{"formula": "Pt6Si5", "sg": "P21/m", "case": "-1% uniaxial strain along [010]", "xc": "PET-MAD-S 1.6 (machine-learned potential)", "volume [Å³ per atom]": 15.4}
{"formula": "K₃NaO₈S₂", "sg": "#164", "case": "at 5 GPa", "xc": "PBEsol", "volume change [%]": -10.14}
{"formula": "chernovite-(Y) (AsO₄Y)", "case": "uniaxial strain ∥ [100]: +1.6%, transverse dimensions constant", "xc": "PBE", "mean distance to the closest neighbouring atom [Å]": 1.824, "distance from yttrium to the closest atom in its first coordination shell [Å]": 2.327, "maximum distance from Y to its first-shell neighbors [Å]": 2.432}
{"formula": "InTe", "sg": "R3m", "xc": "PBE+D3(BJ)", "G_H [GPa]": 13.67, "modulus of elasticity (Hill average) [GPa]": 34.40, "C11 [GPa]": 51.90, "C12 [GPa]": 16.48, "C13 [GPa]": 12.69}